CaGeF [R-3m, no. 166]
functional: r²SCAN
√⟨u_c²⟩ of Ca at 298 K: 0.097 angstrom
root-mean-square displacement of calcium perpendicular to the c axis at 298 K: 0.095 angstrom
√⟨u_c²⟩ of Ge at 298 K: 0.089 angstrom
root-mean-square displacement of germanium perpendicular to the c axis at 298 K: 0.084 angstrom
√⟨u_c²⟩ of F at 298 K: 0.098 angstrom
root-mean-square displacement of fluorine perpendicular to the c axis at 298 K: 0.110 angstrom

Ho(SeO3)F [P2_1/c, no. 14]
functional: r²SCAN
√⟨u_a²⟩ of O at 298 K: 0.081 angstrom
r.m.s. amplitude of vibration of oxygen parallel to the b axis at 298 K: 0.098 angstrom
√⟨u_c²⟩ of O at 298 K: 0.108 angstrom
√⟨u_a²⟩ of F at 298 K: 0.134 angstrom
r.m.s. amplitude of vibration of fluorine parallel to the b axis at 298 K: 0.089 angstrom
√⟨u_c²⟩ of F at 298 K: 0.081 angstrom